Relaxed structures from a DFT study of interstitial O near the interface of amorphous Al2O3 on amorphous InGa3Zn2O8

They can include metastable forms and reference structures, such as a clean host or a free molecule. Learned potentials proposed many of the starting structures, and made any amorphous part.

A periodic cell (Al52Ga30In10O159Zn20), relaxed in r2SCAN:
271
Lattice="11 0 0 0 11 0 0 0 25.3497" pbc="T T T"
Ga 8.355 3.888 0.24
O 7.865 9.361 0.232
O 0.277 9.894 0.29
In 2.502 3.887 0.441
Zn 7.57 0.317 0.712
Zn 3.601 0.657 0.68
O 5.617 7.179 0.76
Ga 9.581 9.069 0.936
Ga 5.532 5.214 0.962
Ga 3.42 7.325 1.006
O 5.784 3.166 1.213
O 8.943 5.446 1.161
O 3.675 5.456 1.156
In 10.971 6.174 1.242
O 1.502 7.712 1.196
O 8.954 2.8 1.628
O 2.984 2.269 1.672
Zn 10.9 2.854 1.7
O 3.283 10.083 1.725
O 0.35 0.975 1.774
Zn 1.432 9.688 1.91
O 8.98 10.535 2.143
O 6.265 0.317 2.164
O 0.779 4.447 2.31
O 9.859 7.773 2.333
Ga 6.019 2.055 2.617
O 5.998 5.47 2.801
Zn 8.297 6.36 2.784
O 3.916 7.801 2.777
O 7.26 7.961 3.12
Ga 10.282 0.356 3.17
Zn 8.661 3.611 3.314
Ga 5.613 7.256 3.3
Ga 3.839 9.831 3.449
Ga 2.804 1.977 3.45
In 7.282 9.982 3.46
O 0.368 9.807 3.61
O 4.631 2.496 3.864
Zn 4.772 4.53 3.909
O 0.953 6.702 3.871
O 7.246 2.379 3.969
Ga 10.704 8.045 3.968
O 2.84 0.31 4.125
Ga 1.258 4.795 4.061
O 9.973 1.829 4.291
O 8.697 5.189 4.322
Zn 2.804 7.11 4.335
O 5.415 9.753 4.382
O 1.727 2.92 4.557
O 3.098 5.176 4.657
O 8.648 10.629 4.94
O 2.96 8.887 5.046
O 5.147 7.193 5.136
Zn 1.6 10.302 5.142
Ga 8.287 1.463 5.249
Ga 5.486 2.385 5.562
O 5.89 4.205 5.627
O 10.032 7.956 5.648
Zn 10.668 2.902 5.848
O 0.507 4.677 5.805
Ga 4.656 8.836 5.965
O 6.645 1.096 6.172
In 7.787 4.954 6.234
Zn 4.8 5.829 6.382
O 8.74 2.823 6.52
In 2.424 3.817 6.494
Zn 10.731 6.281 6.609
O 4.013 2.38 6.703
In 9.062 9.495 6.697
O 0.539 10.253 6.699
O 4.537 10.432 6.982
O 7.038 9.079 7.197
O 0.913 2.439 7.419
O 9.181 5.683 7.509
O 1.314 7.011 7.495
Ga 6.314 10.753 7.486
O 6.294 5.981 7.64
Zn 1.455 0.579 7.731
O 3.628 5.039 7.697
O 4.211 8.021 7.762
Ga 0.824 8.707 7.778
O 8.722 0.18 8.097
Ga 4.389 1.874 8.419
In 7.991 2.203 8.495
O 10.08 8.817 8.483
Zn 2.901 6.672 8.647
Ga 3.828 9.751 8.63
O 6.077 1.175 8.729
In 6.148 7.768 8.823
O 3.085 0.689 8.855
Ga 5.399 4.781 8.91
O 2.013 9.434 8.932
O 7.081 3.977 9.094
Ga 0.31 2.708 9.184
Zn 8.725 5.137 9.293
O 5.505 9.729 9.536
O 9.606 3.201 9.551
O 4.433 3.251 9.636
O 0.188 0.826 9.657
O 1.563 3.908 9.801
Ga 9.522 10.899 9.787
O 4.764 6.259 9.88
Ga 9.492 7.86 9.936
O 7.789 7.173 9.978
Zn 1.85 10.982 10.327
O 10.134 6.215 10.36
Zn 6.246 0.252 10.577
O 8.171 0.992 10.58
O 2.236 6.845 10.707
Ga 3.015 3.25 10.791
O 9.73 9.441 10.996
In 0.76 5.335 11.217
O 2.975 9.789 11.312
O 2.379 1.663 11.47
Ga 4.078 6.296 11.615
In 9.139 2.575 11.686
Zn 7.804 6.297 11.803
Ga 2.161 8.316 11.93
O 3.372 4.564 12.041
O 5.267 1.021 12.068
O 10.994 3.492 12.082
O 5.807 7.951 12.055
O 8.214 4.447 12.152
O 5.866 6.466 12.363
Zn 3.622 0.167 12.51
O 10.255 1.016 12.809
Ga 1.023 1.522 12.777
Ga 9.818 9.102 12.858
O 3.367 7.398 13.008
O 8.431 7.846 13.003
O 0.581 8.316 12.98
O 0.65 5.633 13.309
Ga 6.185 1.79 13.436
O 1.928 0.026 13.493
O 8.027 2.094 13.649
O 5.988 3.63 13.649
Ga 6.748 8.506 13.568
Zn 4.142 4.151 13.739
Al 7.822 4.06 13.835
Al 0.155 4.044 13.859
O 6.676 10.29 13.854
O 1.367 2.755 14.04
Al 0.72 7.06 14.28
O 9.703 10.018 14.449
Ga 9.442 0.938 14.598
O 9.533 4.004 14.598
O 7.508 5.599 14.774
Al 3.741 7.507 14.792
O 4.217 5.723 15.002
O 5.802 7.665 15.025
O 3.396 9.311 15.08
Al 2.029 10.484 15.138
O 5.535 1.417 15.19
O 2.096 6.829 15.307
O 10.347 7.298 15.325
Al 6.519 10.949 15.447
O 3.309 3.455 15.511
Al 5.896 5.827 15.585
Al 8.781 6.512 15.705
Al 1.516 2.514 15.816
O 10.573 1.908 15.897
O 0.84 4.299 15.856
Al 2.55 5.144 15.853
O 8.139 0.392 15.999
O 2.348 0.959 16.045
Al 9.979 9.01 15.958
O 0.71 9.672 16.042
O 8.293 8.238 16.086
Al 4.812 2.754 16.19
Al 9.867 3.585 16.381
O 5.855 4.17 16.473
O 5.768 9.818 16.53
Al 6.627 8.236 16.735
Al 4.103 9.365 16.722
O 9.051 5.213 16.921
O 8.161 2.906 16.976
O 4.128 7.653 17.006
O 6.74 6.408 17.151
Al 7.377 4.462 17.349
Al 8.074 1.261 17.536
O 2.657 5.31 17.603
O 4.387 1.994 17.686
O 2.97 10.208 17.654
O 1.639 2.587 17.767
Al 1.214 9.643 17.773
Al 2.776 1.043 17.918
Al 2.95 6.985 18.139
O 10.277 9.145 18.111
O 10.42 3.497 18.196
O 1.492 7.976 18.23
O 6.621 0.644 18.332
Al 1.286 4.354 18.352
O 9.463 0.856 18.54
Al 0.028 1.83 18.539
O 6.937 8.564 18.463
O 0.998 0.235 18.582
O 0.219 5.755 18.594
Al 9.557 5.086 18.947
Al 7.341 6.861 18.927
Al 10.847 7.461 18.955
O 7.597 4.819 19.073
O 9.089 6.895 19.079
Al 5.223 1.588 19.224
Al 6.469 10.087 19.385
Al 9.55 10.266 19.36
O 3.488 0.954 19.677
O 4.822 9.371 19.666
O 3.548 6.812 19.773
O 6.063 2.938 20.136
O 1.977 4.257 20.076
O 6.053 6.465 20.089
O 8.05 10.09 20.236
O 0.576 1.916 20.252
Al 1.085 0.168 20.482
Al 6.239 4.726 20.527
O 5.81 0.489 20.629
Al 4.997 7.848 20.645
O 2.199 9.755 20.597
O 9.871 4.72 20.672
O 0.276 7.52 20.678
Al 3.874 10.492 20.682
Al 3.03 5.511 20.823
O 10.539 10.337 20.782
Al 1.398 3.046 21.258
O 4.459 4.621 21.397
Al 6.66 1.842 21.491
Al 0.124 5.848 21.533
Al 1.819 8.162 21.539
O 6.336 8.59 21.638
O 1.881 6.255 21.93
O 3.679 8.192 21.895
Al 7.699 9.575 21.902
O 8.342 2.352 21.981
O 7.276 4.892 22.036
Al 8.967 4.227 22.152
O 1.104 0.417 22.28
O 2.776 2.463 22.266
O 0.48 3.978 22.402
O 4.007 10.934 22.49
Al 10.72 10.187 22.6
Al 4.216 3.415 22.678
O 9.189 9.06 22.725
O 9.859 6.043 22.767
O 7.194 0.1 22.864
O 5.709 2.48 22.852
O 0.909 8.838 23.045
Al 2.575 0.833 23.056
Al 8.528 1.359 23.468
Al 6.654 5.763 23.459
O 5.078 6.382 23.464
Al 4.288 7.904 23.497
Al 5.465 10.793 23.535
Al 9.318 7.477 23.557
O 10.031 0.478 23.884
O 9.316 3.777 23.955
Al 0.082 3.965 24.082
O 7.653 7.107 24.059
O 5.452 9.137 24.169
O 4.099 3.492 24.439
O 2.955 8.01 24.646
O 2.152 0.555 24.708
Al 5.755 2.595 24.775
O 6.688 4.569 24.838
Al 1.128 8.388 24.789
O 5.167 0.866 24.899
O 7.585 1.914 24.874
O 0.97 5.167 24.998
O 10.339 7.7 24.995
O 0.547 2.594 25.1
Al 6.647 8.187 25.088
Al 0.444 0.748 25.246

A periodic cell (Al52Ga30In10O159Zn20, charge -1, net moment 1 μB), relaxed in r2SCAN:
271
Lattice="11 0 0 0 11 0 0 0 25.3497" pbc="T T T"
Ga 8.363 3.898 0.242
O 7.868 9.373 0.236
O 0.284 9.899 0.286
In 2.509 3.89 0.473
Zn 7.606 0.345 0.718
Zn 3.603 0.646 0.693
O 5.595 7.194 0.728
Ga 9.591 9.072 0.935
Ga 5.535 5.232 0.984
Ga 3.443 7.345 1.015
O 5.784 3.178 1.221
O 8.967 5.448 1.165
O 3.679 5.467 1.155
O 1.513 7.72 1.196
In 10.998 6.174 1.258
O 8.987 2.801 1.61
O 2.993 2.258 1.691
Zn 10.929 2.835 1.718
O 3.309 10.04 1.705
O 0.361 0.956 1.8
Zn 1.443 9.709 1.912
O 9.011 10.549 2.125
O 6.284 0.337 2.156
O 0.813 4.428 2.318
O 9.88 7.776 2.329
Ga 6.054 2.076 2.634
O 6.014 5.488 2.812
Zn 8.308 6.349 2.787
O 3.94 7.772 2.806
O 7.285 7.953 3.093
Ga 10.291 0.342 3.225
Zn 8.739 3.612 3.312
Ga 5.641 7.266 3.382
Ga 3.866 9.775 3.438
In 7.308 9.982 3.419
Ga 2.849 1.974 3.48
O 0.404 9.795 3.621
O 7.328 2.398 3.926
O 4.67 2.493 3.888
O 0.977 6.681 3.865
Zn 4.816 4.541 3.958
Ga 10.743 8.031 3.956
O 2.906 0.282 4.1
Ga 1.291 4.757 4.08
O 10.021 1.842 4.343
O 8.727 5.19 4.327
O 5.463 9.647 4.329
Zn 2.82 7.088 4.386
O 1.772 2.895 4.603
O 3.115 5.167 4.652
O 8.714 10.631 4.863
O 3.033 8.861 5.072
Zn 1.683 10.285 5.143
Ga 8.3 1.464 5.238
O 5.22 7.119 5.209
Ga 5.466 2.361 5.615
O 5.928 4.173 5.64
O 10.034 7.92 5.622
O 0.5 4.662 5.8
Zn 10.703 2.878 5.982
Ga 4.771 8.807 5.988
O 6.641 1.032 6.057
In 7.83 4.917 6.236
Zn 4.823 5.769 6.495
O 8.747 2.796 6.562
In 2.416 3.848 6.578
Zn 10.757 6.271 6.62
In 9.022 9.43 6.606
O 0.586 10.294 6.661
O 4.035 2.426 6.777
O 6.988 8.996 7.031
O 4.614 10.425 6.955
O 9.216 5.646 7.529
O 1.279 7.081 7.494
Ga 6.413 10.755 7.487
O 0.999 2.523 7.575
Zn 1.485 0.639 7.715
O 3.529 5.131 7.727
O 6.355 5.811 7.722
O 4.276 7.998 7.785
Ga 0.85 8.788 7.767
O 8.548 0.08 7.961
Ga 4.436 1.937 8.504
O 10.078 8.932 8.494
In 8.112 2.189 8.553
Ga 3.906 9.781 8.6
O 6.145 1.243 8.677
Zn 2.877 6.738 8.671
In 6.229 7.716 8.745
O 3.169 0.691 8.871
O 2.099 9.432 8.904
Ga 5.633 4.747 9.168
Zn 9.031 5.024 9.343
O 0.186 0.644 9.381
O 7.3 3.947 9.395
O 5.65 9.711 9.423
Ga 0.584 2.641 9.507
O 9.796 3.104 9.628
Ga 9.587 10.736 9.581
O 4.505 3.305 9.731
O 1.724 4.071 9.944
O 4.997 6.28 9.991
O 7.87 7.269 9.959
Ga 9.594 7.857 9.953
O 10.319 6.245 10.304
Zn 1.84 10.971 10.274
O 8.313 0.904 10.433
Zn 6.442 0.143 10.48
O 2.364 7.119 10.683
O 9.812 9.432 10.995
O 1.681 1.856 11.095
Ga 3.155 3.291 11.07
In 1.02 5.536 11.262
O 3.087 9.975 11.305
In 9.064 2.486 11.667
Zn 7.756 6.38 11.736
Ga 4.308 6.519 11.717
O 5.649 0.705 12.046
O 3.324 4.94 12.036
Ga 2.265 8.511 11.972
O 10.646 3.828 12.148
O 8.309 4.561 12.145
O 6.019 6.994 12.38
Zn 3.777 0.366 12.479
O 3.87 2.405 12.606
O 10.223 1.067 12.821
Ga 1.019 1.454 12.792
Ga 9.822 9.139 12.856
O 3.513 7.648 13.045
O 8.504 7.832 12.982
O 0.651 8.425 13.004
Ga 5.906 2.069 13.211
O 0.716 5.731 13.34
O 1.986 0.055 13.457
Ga 6.729 8.256 13.55
O 7.944 2.201 13.551
O 6.018 3.881 13.566
Zn 4.003 4.113 13.671
Al 7.821 4.124 13.839
O 6.663 10.01 13.835
O 1.234 2.829 13.94
Al 0.09 4.191 13.918
Al 0.749 7.169 14.296
O 9.692 10.068 14.448
Ga 9.368 1.002 14.568
O 9.479 4.106 14.656
O 7.494 5.673 14.786
Al 3.763 7.575 14.854
O 5.477 1.468 15.022
O 4.171 5.742 14.993
O 5.75 7.646 15.107
O 3.397 9.384 15.123
Al 2.026 10.524 15.118
O 2.107 6.918 15.333
O 10.35 7.337 15.325
Al 6.447 10.952 15.25
O 3.235 3.48 15.524
Al 5.856 5.814 15.575
Al 8.791 6.534 15.71
Al 1.483 2.585 15.752
O 0.819 4.367 15.8
Al 2.543 5.202 15.835
O 8.033 0.476 15.895
O 10.518 1.969 15.875
Al 9.958 9.043 15.943
O 2.281 1.015 16.013
O 0.7 9.704 16.025
Al 4.766 2.746 16.12
O 8.286 8.243 16.107
Al 9.795 3.61 16.407
O 5.825 4.16 16.438
O 5.768 9.893 16.497
Al 6.598 8.272 16.714
Al 4.107 9.447 16.754
O 8.116 2.946 16.993
O 9.016 5.253 16.957
O 4.103 7.731 17.041
O 6.687 6.404 17.18
Al 7.321 4.506 17.361
Al 8.014 1.274 17.475
O 4.375 1.993 17.636
O 2.621 5.36 17.594
O 1.602 2.636 17.749
O 2.942 10.281 17.656
Al 1.194 9.687 17.755
Al 2.739 1.105 17.891
Al 2.919 7.033 18.138
O 10.252 9.18 18.101
O 10.391 3.536 18.195
O 1.465 8.026 18.24
O 6.599 0.674 18.34
Al 1.262 4.396 18.35
O 6.898 8.595 18.45
O 9.423 0.879 18.478
Al 10.994 1.864 18.518
O 0.959 0.273 18.574
O 0.19 5.796 18.594
Al 9.524 5.127 18.945
Al 7.305 6.894 18.919
Al 10.817 7.504 18.955
O 7.569 4.843 19.091
O 9.056 6.935 19.097
Al 5.202 1.622 19.198
Al 9.527 10.31 19.34
Al 6.446 10.117 19.376
O 3.462 1.017 19.662
O 4.791 9.411 19.656
O 3.519 6.844 19.773
O 6.035 2.967 20.128
O 1.956 4.288 20.072
O 6.027 6.499 20.099
O 0.545 1.951 20.24
O 8.031 10.126 20.223
Al 1.061 0.205 20.472
Al 6.225 4.757 20.53
O 5.771 0.52 20.625
Al 4.97 7.885 20.638
O 2.188 9.802 20.598
O 9.859 4.75 20.666
O 0.26 7.557 20.678
Al 3.863 10.555 20.668
Al 3.012 5.539 20.823
O 10.514 10.375 20.772
Al 1.379 3.07 21.251
O 4.436 4.642 21.396
Al 6.637 1.872 21.48
Al 0.106 5.882 21.525
Al 1.808 8.198 21.534
O 6.314 8.636 21.619
O 1.859 6.282 21.928
O 3.662 8.214 21.896
Al 7.687 9.603 21.888
O 8.326 2.373 21.973
O 7.267 4.91 22.039
Al 8.964 4.253 22.152
O 1.082 0.454 22.275
O 2.757 2.489 22.267
O 0.46 3.993 22.403
O 3.99 10.964 22.486
Al 10.706 10.212 22.594
Al 4.2 3.438 22.682
O 9.176 9.08 22.714
O 9.841 6.068 22.759
O 7.181 0.122 22.855
O 5.697 2.505 22.851
O 0.902 8.868 23.042
Al 2.557 0.856 23.057
O 5.074 6.397 23.433
Al 8.515 1.379 23.459
Al 6.649 5.778 23.466
Al 4.283 7.917 23.493
Al 5.452 10.814 23.527
Al 9.309 7.5 23.557
O 10.014 0.489 23.885
O 9.315 3.791 23.952
Al 0.084 3.959 24.089
O 7.645 7.13 24.057
O 5.447 9.157 24.158
O 4.089 3.503 24.445
O 2.953 8.018 24.642
O 2.15 0.56 24.711
Al 5.745 2.61 24.783
O 6.69 4.592 24.849
Al 1.132 8.399 24.787
O 5.155 0.882 24.894
O 7.578 1.933 24.869
O 0.973 5.157 25.007
O 10.343 7.709 24.988
O 0.543 2.586 25.106
Al 6.641 8.211 25.087
Al 0.443 0.747 25.26

A periodic cell (Al52Ga30In10O159Zn20, charge +1, net moment 1 μB), relaxed in r2SCAN:
271
Lattice="11 0 0 0 11 0 0 0 25.3497" pbc="T T T"
Ga 8.354 3.884 0.234
O 7.862 9.366 0.227
O 0.275 9.896 0.285
In 2.504 3.893 0.435
Zn 7.556 0.318 0.704
Zn 3.599 0.666 0.674
O 5.62 7.184 0.76
Ga 9.579 9.076 0.928
Ga 5.535 5.218 0.955
Ga 3.418 7.327 1.001
O 5.785 3.172 1.209
O 8.94 5.443 1.161
O 3.679 5.458 1.161
In 10.967 6.177 1.231
O 1.501 7.714 1.195
O 8.955 2.801 1.629
O 2.984 2.277 1.67
Zn 10.901 2.861 1.69
O 3.28 10.097 1.726
O 0.356 0.982 1.766
Zn 1.433 9.69 1.901
O 8.977 10.539 2.14
O 6.262 0.326 2.168
O 0.775 4.454 2.308
O 9.857 7.777 2.326
Ga 6.017 2.065 2.614
O 6.005 5.475 2.796
Zn 8.3 6.375 2.773
O 3.919 7.812 2.771
O 7.26 7.97 3.123
Ga 10.283 0.365 3.151
Zn 8.65 3.641 3.293
Ga 5.615 7.26 3.285
Ga 2.799 1.984 3.444
Ga 3.841 9.849 3.444
In 7.279 9.99 3.454
O 0.364 9.815 3.603
O 4.627 2.513 3.86
Zn 4.76 4.543 3.885
O 0.95 6.709 3.877
O 7.24 2.404 3.971
Ga 10.702 8.053 3.956
O 2.843 0.323 4.133
Ga 1.25 4.807 4.057
O 9.979 1.827 4.287
O 8.711 5.207 4.321
Zn 2.802 7.117 4.312
O 5.411 9.775 4.391
O 1.721 2.927 4.557
O 3.096 5.182 4.659
O 8.626 10.646 4.946
O 2.948 8.891 5.04
O 5.15 7.205 5.128
Zn 1.591 10.308 5.127
Ga 8.296 1.487 5.235
Ga 5.492 2.416 5.547
O 5.897 4.232 5.62
O 10.037 7.97 5.643
Zn 10.687 2.9 5.823
O 0.506 4.687 5.807
Ga 4.635 8.84 5.948
O 6.657 1.141 6.183
In 7.803 4.962 6.221
Zn 4.818 5.834 6.367
O 8.751 2.849 6.516
In 2.435 3.823 6.476
Zn 10.717 6.29 6.583
O 4.026 2.389 6.703
In 9.079 9.521 6.684
O 0.548 10.257 6.702
O 4.535 10.425 6.989
O 7.057 9.107 7.213
O 0.923 2.449 7.412
Ga 6.31 10.774 7.431
O 9.164 5.734 7.528
O 1.288 7.002 7.518
Zn 1.472 0.592 7.707
O 3.644 5.039 7.692
O 6.297 5.984 7.657
O 4.209 8.016 7.749
Ga 0.83 8.712 7.773
O 8.762 0.205 8.086
Ga 4.392 1.863 8.414
In 7.977 2.192 8.475
O 10.081 8.815 8.469
Zn 2.899 6.675 8.591
Ga 3.831 9.743 8.641
O 6.071 1.139 8.734
O 3.081 0.683 8.849
In 6.156 7.785 8.781
Ga 5.378 4.778 8.9
O 2.02 9.411 8.943
O 7.058 3.96 9.092
Ga 0.299 2.709 9.163
Zn 8.705 5.089 9.261
O 4.413 3.243 9.633
O 9.595 3.206 9.55
O 5.461 9.678 9.602
O 0.194 0.843 9.659
O 1.529 3.922 9.815
Ga 9.535 10.922 9.781
O 4.745 6.253 9.897
Ga 9.453 7.9 9.91
O 7.729 7.311 10.07
Zn 1.845 10.971 10.315
O 9.992 6.232 10.483
Zn 6.238 0.22 10.575
O 8.165 0.983 10.578
O 2.17 6.828 10.733
Ga 2.986 3.232 10.777
O 9.789 9.464 10.985
In 0.683 5.318 11.225
O 2.963 9.785 11.318
O 2.368 1.651 11.468
Ga 3.931 6.248 11.55
In 9.128 2.549 11.693
Zn 8.15 6.301 11.807
O 3.354 4.53 12.05
Ga 2.152 8.324 11.95
O 5.278 0.991 12.084
O 10.963 3.481 12.107
O 8.198 4.436 12.157
O 5.892 6.576 12.306
O 5.862 7.912 12.269
Zn 3.616 0.167 12.509
O 10.252 0.971 12.807
Ga 1.015 1.51 12.778
Ga 9.903 9.191 12.844
O 3.427 7.404 12.967
O 8.553 7.856 13.005
O 0.608 8.332 13.025
O 0.58 5.649 13.313
Ga 6.185 1.786 13.439
O 1.925 0.018 13.492
O 8.028 2.087 13.649
O 5.987 3.626 13.65
Zn 4.133 4.116 13.746
Al 7.814 4.056 13.844
Ga 7.005 8.497 13.807
Al 0.15 4.043 13.893
O 6.715 10.264 13.894
O 1.37 2.748 14.032
Al 0.684 7.058 14.315
O 9.696 10.017 14.471
Ga 9.437 0.934 14.613
O 9.516 3.997 14.612
O 7.502 5.615 14.758
Al 3.751 7.5 14.773
O 4.231 5.716 14.979
O 5.804 7.646 15.034
O 3.398 9.296 15.07
Al 2.034 10.478 15.137
O 5.538 1.412 15.192
O 2.108 6.817 15.269
O 10.337 7.293 15.398
O 3.314 3.45 15.508
Al 6.52 10.953 15.477
Al 5.896 5.809 15.606
Al 8.765 6.496 15.74
Al 1.517 2.507 15.811
O 0.845 4.302 15.819
Al 2.552 5.139 15.843
O 10.572 1.907 15.889
O 8.143 0.387 16.018
O 2.353 0.956 16.038
O 8.225 8.251 15.993
Al 9.973 9.018 15.995
O 0.715 9.666 16.032
Al 4.811 2.744 16.197
Al 9.844 3.564 16.392
O 5.856 4.163 16.479
O 5.759 9.807 16.538
Al 4.095 9.355 16.718
Al 6.589 8.218 16.768
O 9.036 5.19 16.931
O 8.148 2.889 16.989
O 4.142 7.642 17.008
O 6.756 6.397 17.157
Al 7.369 4.439 17.379
Al 8.068 1.249 17.559
O 2.656 5.308 17.59
O 2.966 10.203 17.642
O 4.385 1.987 17.69
O 1.637 2.587 17.757
Al 1.218 9.641 17.761
Al 2.774 1.038 17.916
Al 2.95 6.98 18.14
O 10.249 9.14 18.065
O 10.416 3.486 18.192
O 1.486 7.971 18.214
O 6.611 0.627 18.333
Al 1.298 4.347 18.36
O 9.466 0.852 18.543
Al 0.029 1.823 18.542
O 6.951 8.551 18.473
O 0.995 0.229 18.572
O 0.223 5.74 18.58
Al 10.854 7.443 18.946
Al 9.564 5.072 18.951
Al 7.348 6.847 18.95
O 7.599 4.813 19.091
O 9.097 6.886 19.062
Al 5.216 1.575 19.231
Al 6.466 10.074 19.405
Al 9.55 10.258 19.353
O 4.813 9.36 19.649
O 3.481 0.942 19.674
O 3.544 6.804 19.771
O 6.061 2.925 20.137
O 1.984 4.252 20.075
O 6.046 6.455 20.092
O 0.584 1.911 20.247
O 8.057 10.097 20.234
Al 1.091 0.16 20.476
Al 6.229 4.713 20.541
O 5.802 0.475 20.63
Al 4.994 7.843 20.641
O 2.2 9.743 20.586
O 9.876 4.716 20.672
O 0.281 7.506 20.667
Al 3.873 10.478 20.682
Al 3.032 5.508 20.83
O 10.549 10.318 20.767
Al 1.402 3.04 21.259
O 4.46 4.615 21.399
Al 6.662 1.826 21.496
Al 0.129 5.84 21.54
Al 1.818 8.158 21.536
O 6.343 8.601 21.605
O 1.884 6.256 21.933
O 3.683 8.193 21.889
Al 7.703 9.581 21.9
O 8.343 2.353 21.975
O 7.275 4.89 22.037
Al 8.963 4.222 22.149
O 1.105 0.411 22.271
O 2.778 2.456 22.264
O 0.49 3.982 22.399
O 4.005 10.928 22.488
Al 10.722 10.184 22.593
Al 4.215 3.408 22.679
O 9.191 9.062 22.72
O 9.859 6.04 22.767
O 7.194 0.109 22.855
O 5.708 2.473 22.851
O 0.909 8.834 23.039
Al 2.574 0.827 23.051
Al 8.536 1.369 23.467
Al 6.654 5.765 23.457
O 5.079 6.386 23.459
Al 4.286 7.907 23.494
Al 5.465 10.797 23.532
Al 9.319 7.478 23.553
O 10.035 0.48 23.877
O 9.319 3.769 23.949
Al 0.085 3.967 24.077
O 7.653 7.112 24.052
O 5.457 9.137 24.154
O 4.101 3.493 24.439
O 2.955 8.015 24.644
O 2.152 0.553 24.703
Al 5.757 2.597 24.773
O 6.689 4.572 24.834
Al 1.127 8.39 24.784
O 5.173 0.865 24.901
O 7.587 1.919 24.872
O 0.971 5.17 24.993
O 10.338 7.702 24.991
O 0.551 2.598 25.095
Al 6.648 8.19 25.082
Al 0.445 0.752 25.238
